Calculated properties

TASK gives O vacancy near the amorphous HfO2/amorphous InGaZnO4 interface (6.3 Å into the amorphous InGaZnO4 from interface 1) (remark: one site in one model; a metastable level in HSE06; the glass itself may hold the carrier; includes a wider rearrangement of the stack; the same calculation in HSE06 missed its lab check) a Fermi level above the amorphous InGaZnO4 VBM at which charge states +1 and 0 have equal formation energy of 0.93 eV. PBEsol predicts that B on Al's site in wurtzite AlN (P63mc) (neutral) has a distance between B and its nearest N neighbour of 1.64 Å, a k_stretch(B–N) for the nearest N of 3.3 eV/Å², a distance from B to each of its 2nd to 4th closest N neighbours of 1.68 Å and a B–N stretching force constant for the 2nd to 4th nearest N atoms of 1.0 eV/Å². r²SCAN-D4/SMD//B3LYP-D4 predicts that the aqueous cleavage of the Si-N bond of Si(SiH3)(NH2)2-NHSiH3 (a cluster model of silicon-rich nitride) by F⁻ (3 further explicit waters, etchant at 1 mol/L, associative path) (remark: this method missed its lab check; the change with temperature is unreliable; the vibrations don't confirm a saddle; ωB97M-V's Si-N barriers are far below those from measured etch rates) has a log10 of the pseudo-first-order Eyring rate constant per bond in s⁻¹ at 80 °C and 1 mol/L etchant of 0.9. r2SCAN gives polar orthorhombic (Pca21) HfO2 with Al on 6.25% of the cation sites and compensating vacancies on 1.56% of the O sites ((001) film at -3% biaxial strain, one quasi-random Hf30Al2O63 cell, uniform polarization reversal with the polar and spacer layers swapping roles) (remark: not checked against measurements) a polarization reversal barrier of 71.8 meV per formula unit, an energy offset of the reversed-polarization state from the starting state, without dopant migration of 34.3 meV per formula unit and a P_s along c (ΔP/2) of 52.8 μC/cm2. PBE0-D3(BJ)//ωB97X-D3(BJ) predicts that the gas-phase dissociative electron attachment e⁻ + HfF(NMe2) → HfF + NMe2⁻ (remark: not checked against measurements) has a thermodynamic energy threshold E_thr at 0 K of 3.42 eV. RPBE on r²SCAN geometries predicts that an Ag atom inserted into amorphous Ta50N32O18 (relaxed from the largest voids, mean over sites) (remark: the same calculation in r2SCAN missed its lab check; a learned potential made the glass; other atoms move most in some hops; the glass settled further at some sites; single hops understate the barrier to diffusion) has a min E_m (single hop) of 0.97 eV and an E_sol at the saddle point of the easiest hop, referenced to bulk Ag of 3.19 eV. PBEsol on r²SCAN geometries predicts that Ru on Ta's site in amorphous Cu50Ta50 (mean over sites) (remark: not checked against measurements; a learned potential made the glass; only 2 sites gave a value; sites were chosen for an easy hop of the host's atom) has a solute–vacancy binding energy for an adjacent Ta vacancy (positive = attraction) of -0.49 eV and an E_m (hop into adjacent Ta vacancy) of 0.90 eV. HSE06 gives an interstitial tantalum atom (Ta_i) in ordered In0.75Al0.25As (No. 215) (an ordered alloy) (remark: a lower state may be missing; spin-orbit coupling matters here, and is left out; less sure for a partly filled d or f shell; a charge may not be stable; this method missed its lab check) a trap level E_t − E_v (3+/2+) of 0.66 eV, a trap depth E_c − E_t (3+/2+) of 0.38 eV, a trap level E_t − E_v (2+/+) of 0.72 eV and a trap depth E_c − E_t (2+/+) of 0.32 eV. rev-vdW-DF2 predicts that CH3O(ads) on Cl-precovered Ir(111) with an Cl areal density of 7.8 × 10^14 cm⁻² (1.03 nm² cell) (remark: the layer rearranges into a higher form than its reference, and a lower one may exist; the search may have missed a lower arrangement of the layer) has a smallest bond length between O of the adsorbate and Ir of the surface of 2.14 Å, an adsorbate C–H bond length of 1.10 Å and an adsorbate C–O bond length of 1.44 Å. PBEsol at r²SCAN's lattice predicts that boron on the silicon site paired with chlorine on the carbon site (B_Si–Cl_C) in 4H-SiC (4H polytype, charge 0, C1 symmetry) has an average B–C bond length over 3 bonds to the defect B of 1.642 Å. r²SCAN+rVV10//rev-vdW-DF2 predicts that formation of adsorbed CH3CHCH2 from Rh(CH2CHCH2)* and H*, leaving Rh*, on Al/Rh-terminated RhAl(110) (remark: this method puts whole depositions too far uphill) has a Δ_rE for separately adsorbed species of 0.50 eV. HISS predicts that O-site vacancy in 1:2 In:Ga amorphous oxide (cation atomic ratio) (180-atom sample no. 3, Fermi level at the conduction band minimum, against ½O2) (remark: a learned potential made the glass; not checked against measurements) has a defect formation energy at the lowest-energy site, q = +2 of 3.61 eV and a defect formation energy at the lowest-energy site, q = 0 of 3.26 eV. r²SCAN+rVV10 predicts that an anatase TiO2 supercell of 16 formula units with 1 Ti replaced by Sr and 1 O vacancy (lowest arrangement found, stress-free, space group Pm, the ideal anatase cell's axes a ≤ b) (remark: this method missed its lab check; the cell is polar, so this may be a frozen ferroelectric's response) has a soft-mode frequency along the a axis of 254 cm-1, a soft-mode frequency (E ∥ b) of 119 cm-1, a polar soft-mode frequency ω_SM along c of 318 cm-1, a fraction of the a-axis ionic permittivity due to the soft mode of 0.19, a relative weight of the soft mode in the phonon part of the permittivity (E ∥ b) of 0.32 and a ratio of the soft-mode dielectric strength to the ionic permittivity along c of 0.45. PBEsol on r²SCAN geometries predicts that the mean line of the regular Ru atoms inside the electrode in a stack of a-HfO2 with Ru(0001) top and bottom electrodes (remark: one small model of the interface; the stack has a lower, rebuilt form) has a standard deviation of the initial-state Ru 3d core-level shift across atoms of 0.02 eV. ωB97M-V/SMD//B3LYP-D4 predicts that NH3 attack on a Si(OH)2F-OSiH3 cluster representing SiO2 with Si–O bond rupture in aqueous medium (3 further explicit waters, etchant at 1 mol/L, associative path) (remark: this method missed its lab check) has a Gibbs energy change ΔG for forming the prereaction complex from the separated reactants at 25 °C of 13.5 kJ mol⁻¹, a ΔG of TS1 for Si-N bond formation at 25 °C with respect to the separate reactants of 38.9 kJ mol⁻¹, a ΔG for forming the first intermediate, an adduct, from the separate reactants at 25 °C of 16.4 kJ mol⁻¹, a ΔG of TS2 vs. separated reactants (Si–O formation, 25 °C) of 58.9 kJ mol⁻¹, a second-intermediate free energy referenced to the free reactants (adduct, 25 °C) of 56.9 kJ mol⁻¹ and a G_rel of the 3rd TS (3 H transfers, T = 25 °C, separated reactants as reference) of 92.6 kJ mol⁻¹. ωB97M(2)//PBE0-D3(BJ) predicts that the gas-phase reaction Zr(OMe)4 + H2O → Zr(OH)(OMe)3 + MeOH (remark: not checked against measurements) has an enthalpy change of the reaction at 298 K of 10.3 kJ mol⁻¹. ωB97M-V//PBE0-D3(BJ) predicts that the gas-phase reaction RuCpI(CO)2 → RuCp(CO)2 + I (remark: not checked against measurements) has a bond-breaking enthalpy at 298 K of 231.3 kJ mol⁻¹, a reaction Gibbs free energy at 298 K and 1 bar of 190 kJ mol⁻¹, a reaction Gibbs free energy at 500 K and 1 bar of 161 kJ mol⁻¹ and a reaction Gibbs free energy at 700 K and 1 bar of 131 kJ mol⁻¹. transition-state theory on CCSD(T)//PBE0-D3(BJ) predicts that the gas-phase reaction HfCl4 + NH3 → HfCl3(NH2) + HCl (remark: not checked against measurements; the saddle lies below the separated products; the barrier from the reactants' complex may be much higher) has a log10 of the pseudo-first-order rate coefficient (s⁻¹) at 200 °C under 100 Pa of the co-reactant of -5.0, a log10 of the pseudo-first-order rate coefficient (s⁻¹) at 300 °C under 100 Pa of the co-reactant of -3.5 and a log10 of the pseudo-first-order rate coefficient (s⁻¹) at 400 °C under 100 Pa of the co-reactant of -2.4. PBEsol gives interstitial F in a stack of amorphous SiO2 between Ru(0001) electrodes with 1.1 more O per nm² (3.5 Å inside the electrode from interface 2, 10.5×10¹³ per cm²) (remark: one site in one model; only its sign was checked against measurements) an electron injection barrier shift (positive = EWF increase) of -0.03 eV. r²SCAN+rVV10 gives the etch step (*O)3Si(CF3) + H2O(g) → (*O)2Si(CF3)(OH) + *OH (H2O breaking the Si-O back bond) on OH-terminated SiO2(101) (α-cristobalite, single silanols, 4.9 OH nm⁻²) (1.63 nm² cell) a dipole change Δμ per cell along the outward surface normal (adsorbed-product state minus starting surface) of 0.18 e Å. HSE06 gives polar orthorhombic (Pca21) ZrO2 with Al on 12.5% of the cation sites and compensating vacancies on 3.12% of the O sites, with the dopants filling adjacent cation planes in turn, normal to the polar phase's b axis (stress-free, Zr28Al4O62 cell, single domain, axis 1 the long one and 3 along the polarization as counted from fluorite) (remark: not checked against measurements; the polar phase is strongly distorted) a d33 of -1.0 pm/V, a d31 of -0.5 pm/V, a d32 of -1.4 pm/V, a d15 of -4.4 pm/V, a d24 of 17.6 pm/V and a d33,f (clamped film, along c) of -1.52 pm/V. r²SCAN+rVV10 gives Al,F-codoped polar orthorhombic HfO2 (Pca2₁) with Al on 12.5% of cation sites and F on 6.25% of anion sites (stress-free, one quasi-random Hf28Al4O60F4 cell, single domain, axis 1 the long one and 3 along the polarization as counted from fluorite) (remark: a more distorted form of the stress-free polar phase is lower) an e33^clamped-ion of 0.48 C/m², an ionic contribution to the piezoelectric coefficient e33 of -2.15 C/m² and a clamped-ion C33 of 454 GPa. HSE06 predicts that an interstitial rhodium atom (Rh_i) in sapphire (Al2O3) (net spin 2 μB at charge +1 and 1 μB at charge 0) has a trap level E_t − E_v (+/0) of 5.61 eV and a trap depth E_c − E_t (+/0) of 2.51 eV. PBEsol predicts that LuNiAl4 (No. 63) (r2SCAN structure, axes a < c < b) has an average Fermi velocity of 6.31 ×10⁵ m/s.